DFT results

1-dimethylamino-2-methyl-2-propanol adsorbed on hydroxylated α-Al2O3(0001), with 15.3 bridging OH per nm², 0.73 intact molecules per nm²; r2SCAN+rVV10 (remark: not checked against measurements); adsorption energy (negative if bound) -1.11 eV
amorphous In₂O₃, O atom (bonded to 3 In at 2.04 to 2.06 Å), quenched structure 3, no defects; r2SCAN with semicore states (remark: such values missed their lab check; a learned potential made the glass); quadrupole coupling C_Q of ¹⁷O 4.89 MHz
dehydrated a-SiO₂ (1.4 free OH nm⁻², strained and exposed Si), reaction O-H* + GeCl4 → O-GeCl3* + HCl, in-plane cell area 1.45 nm²; ωB97M-V//r2SCAN+rVV10 (remark: r2SCAN+rVV10 missed its lab check on barriers; one patch of a glass that a learned potential made; the slab has a lower form); activation barrier (from the adsorbed state) 1.27 eV; transition-state energy (relative to the separated reactants) 0.65 eV
bare W(110), (diisopropylamino)silane adsorbed on a full inhibitor layer of butanethiol (bound by BuSH → C4H9* + S* + ½ H2; 2.7 per nm²), 1.48 nm² cell; transition-state theory on r2SCAN+rVV10 (remark: not checked against measurements; the inhibitors move aside, over an unknown barrier; with estimated vibrations); Arrhenius activation energy of molecular desorption (250 °C) 1.42 eV; log10 of the prefactor of molecular desorption in s⁻¹ (250 °C) 18.7; log10 of the rate constant of molecular desorption in s⁻¹ (150 °C) 1.8; log10 of the rate constant of molecular desorption in s⁻¹ (250 °C) 5.1; log10 of the rate constant of molecular desorption in s⁻¹ (350 °C) 7.3
clean Si(100)-p(2×2) with buckled dimers, intact adsorbed SiMe3(NMe2), surface coverage 0.85 nm⁻²; r2SCAN on r2SCAN+rVV10 geometries; shift of the vacuum level by the adsorbate (relative to the adsorbate-free surface) -1.42 eV
initially clean Ru(0001) after adsorption of 7.9 F atoms per nm², removal of one surface atom as RuF5(g), 0.76 nm² slab cell; RPBE//r2SCAN+rVV10 (remark: not checked against measurements; an upper bound); removal energy (at the easiest site found, with any ligands taken from the surface) 5.07 eV
amorphous Si3N4 with 4.3 NH2 and 4.3 NH per nm², reaction N-H* + Hf(NMe2)4 → N-Hf(NMe2)3* + HNMe2 (first ligand exchange), in-plane supercell area 1.16 nm²; rev-vdW-DF2//r2SCAN+rVV10 (remark: r2SCAN+rVV10 missed its lab check on barriers; its edge-sharing tetrahedra may be unusually reactive; one patch of a glass that a learned potential made); transition-state energy (relative to the separated reactants) -0.60 eV; reverse barrier (from the adsorbed products) 0.55 eV; overall barrier (largest rise from any state to a later one, desorption included) 0.54 eV
(-111) face of bare monoclinic HfO₂, ordered monolayer of the thiol C6HF5S (R-SH → RS* + H*, R = pentafluorophenyl, H* on a surface anion); BEEF-vdW on rev-vdW-DF2 geometries (remark: not checked against measurements; a small difference, which magnifies errors); reaction energy per added molecule (on going from 2.29 to 3.44 per nm², negative if favourable) 0.0 eV
interfacial Ni in the Rh(111)/Al₂O₃(0001) coincidence interface (alpha polymorph of Al₂O₃, Al-terminated), Γ = 1/0.75 atoms/nm², 3:1 interface supercell, twisted by 30°, Al₂O₃ lattice strained -2.2% and -2.2%; PBEsol (remark: the same calculation in r2SCAN missed its lab check; an idealized interface, with no sites tried inside the Al2O3; the cell's two interfaces act on each other across the thin layer); Rice-Wang change in the work of separation per solute atom (negative if embrittling) (solute on the Rh fracture surface) 0.12 eV
Ru₂Si (No. 62), random vacancies on the Si sublattice, concentration 19% on the silicon sublattice, 6.2 per 100 sites overall, frozen ions, orientationally averaged; LDA + Kubo-Greenwood on PBEsol geometries (remark: not checked against measurements; many defects may have changed form on relaxing; a cell changed shape, which a film might not allow; not fully relaxed); residual resistivity 123 μΩ cm; residual resistivity per defect concentration 20 μΩ cm per % of sites
amorphous Si2N2O, reaction Si-N + HF → Si-F + H-N of one molecule with one Si-N bond, at one 1.76 Å bond picked for a low product, with the attacked Si bonded to 2 O and 2 N, and the leaving N to 3 Si at angles of 116° and 130° to the bond; PBE0-D3(BJ) on r2SCAN+rVV10 geometries (remark: a learned potential made the glass; the molecule splits at another bond first; the attacked bond doesn't fully break); calculated gap of the cell at Γ (in the product) 5.66 eV
amorphous InGaZnO₄, O atom (of a hydroxyl; neighbours Ga at 1.88 Å (which has 4 O), Zn at 2.06 Å (5 O); H at 0.992 Å; 0.99 Å from the defect) at interstitial H (charge +1; as a hydroxyl; nearest metals Zn at 2.3 Å, Ga at 2.4 Å, Zn at 2.8 Å, In at 3.0 Å and Ga at 3.1 Å); HSE06 on r2SCAN geometries (remark: such values missed their lab check; a learned potential made the glass; the structure isn't a minimum in HSE06; includes a lasting rearrangement of the glass); quadrupole coupling C_Q of ¹⁷O -4.83 MHz; field-gradient asymmetry η 0.51
a Si dangling bond (backed by two O and one Si) near the interface of SiO2 on Si(110), 1.4 Å into the amorphous SiO2 from interface 1, total charge 0, reaction: Si• + NH3 → Si-NH2 + H; r²SCAN (remark: one path at one site in one model; the released atom ends up bonded, not free; an end point may not be fully relaxed; more than one step, with one saddle converged; not checked against measurements); energy of the transition state relative to the neutral dangling bond alone and NH3 in the gas 0.43 eV
loss of Cl⁻ from NbCl₅ on gas-phase electron attachment to leave neutral NbCl₄; ωB97M-V//ωB97X-D3(BJ) (remark: not checked against measurements); thermochemical threshold energy at 0 K -0.86 eV
ScBr* → Sc* + Br* on the Al,Sc-terminated (111) face of Al₃Sc; optB88-vdW//rev-vdW-DF2 (remark: the same calculation in rev-vdW-DF2 missed its lab check); activation barrier from the adsorbed reactant 1.01 eV
nickel monosilicide (NiSi) (No. 62), Cr-on-Si substitution (Cr_Si); RPBE (remark: not checked against measurements); formation energy relative to that of Cr's most stable site (extreme Ni-rich limit, where a native defect costs no energy) 0.00 eV; formation energy relative to that of Cr's most stable site (extreme Si-rich limit, where a native defect costs no energy) 3.29 eV; formation energy relative to that of Cr's most stable site (chemical potentials midway between their two extremes) 1.42 eV
Ge–O bond cleavage in GeF₃-OGe(OH)₃ (a cluster model of GeO₂) by HF together with H₃O⁺ in aqueous solution, 3 more waters included explicitly, 1 mol dm⁻³ etchant with its components already associated, proceeds associatively; PBE0-D3(BJ)/SMD//B3LYP-D4 (remark: this method missed its lab check; the change with temperature is unreliable); log10 of the Eyring rate per bond in s⁻¹ (80 °C, 1 mol/L of preassociated etchant) 7.2
gas-phase dissociative electron attachment e⁻ + GaMe2(SiCl3) → GaMe(SiCl3)⁻ + CH3; PBE0-D3(BJ)//ωB97X-D3(BJ) (remark: not checked against measurements); thermochemical threshold energy at 0 K 0.86 eV
bare Rh(111), N atom (bonded to 2 C, and to Rh of the surface) of intact adsorbed pyridine, coverage 1.01 per nm²; r2SCAN on r2SCAN+rVV10 geometries; Bader charge of N (ground state) -1.14 e; Bader charge of N (with the core hole, counting its charge) -1.16 e; adsorbate's gain of Bader electrons with the core hole (which overstates the charge transfer) 0.83
copper dialuminide (CuAl₂) (No. 140), Al randomly substituted for Cu, defect-to-lattice-site ratio 2.9:100, corresponding to 9% of the copper positions; r2SCAN on PBEsol geometries; rough share of the projected density of states at the Fermi level (on Cu) 51 %; rough share of the projected density of states at the Fermi level (on Al) 49 %
first intermediate in the aqueous cleavage of the Si-N bond of SiF3-N(SiH3)2 (a cluster model of silicon nitride) by HF with H3O⁺, 3 further explicit waters, etchant at 1 mol/L, its parts already together, associative path; at this point: adduct; ωB97M-V/SMD//B3LYP-D4; Si-N Wiberg bond order (bond to the leaving group) 0.77; intrinsic atomic orbital charge on the central Si 1.99 e; intrinsic atomic orbital charge on the leaving N -1.33 e
GaN(0001), with three Cl for every four top Ga atoms, band of the Ga-Cl stretch of Cl bonded to Ga (mixed with the motion of the slab's own bonds; 3 modes per cell), 1.0 nm² per periodic cell; PBEsol (remark: not checked against measurements; the slab has an unscreened polarization field; less sure, as it couples to atoms that were held); infrared intensity (per cell, field normal to the surface) 37 km/mol
amorphous mixed oxide of indium, gallium and zinc in the atomic proportions 4:2:3, nearest metal to an H on metal at an O vacancy holding one H (charge +1); LAK ΔSCF on r2SCAN geometries (remark: not checked against measurements; a learned potential made the glass; some sites include a lasting rearrangement of the glass); scatter (1σ) of the core-level Ga 2p binding-energy shift (over 7 sites where that is Ga) 0.13 eV; scatter (1σ) of the core-level Zn 2p binding-energy shift (over 4 sites where that is Zn) 0.10 eV
AlN(10-10), with one OH on each top Al and one H on each top N, after adsorbing 4.3 HF per nm², reaction HF(g) → HF(surface, split or whole), 0.93 nm² slab cell; HSE06//r2SCAN+rVV10 (remark: not checked against measurements; a rebuilt layer, which a real surface needn't reach; the starting surface has a lower form); mean reaction energy (from zero up to this coverage) -2.02 eV; mean reaction energy (from 2.2 per nm² up to this coverage) -2.17 eV